First-principles data

compound; symmetry; case; method; result
AgCaScF6; P3; -; HSE; atomic volume 11.9 Å³ per atom
half-Heusler NbRuSb; F-43m; -; r²SCAN; atomic volume 19.5 Å³ per atom
Al3Ga2InAs4Sb2; Cm; -1.5% uniaxial strain along [100]; r²SCAN; "E_strained − E_unstrained 1.760 meV atom⁻¹; σ_uniaxial (tensile > 0) -1.454 GPa"
MoTaN; P4/nmm; -; HSE; electronic DOS in a window of about ±0.2 eV centered on the Fermi energy 0.200 states/eV per atom
MoTi3CN3; Pmm2; -; r²SCAN; calculated bandgap energy 0.00 eV
Ga3Pd2Sr; P6/mmm; -; r²SCAN; electrical resistivity at 300 K 27.4 μΩ·cm
GeSi5C2; Pmm2; -; LDA; electronic DOS in a window of about ±0.2 eV centered on the Fermi energy 0.117 states/eV per atom
NiRbSbF6; P3; -; CHGNet 0.3.0 (machine-learned potential); atomic volume 18.9 Å³ per atom